With DD-r2SCANH, we obtain for TlHF₂ in R-3m (-1% uniaxial deformation along [0001]) a computed smallest direct gap of 7.654 eV.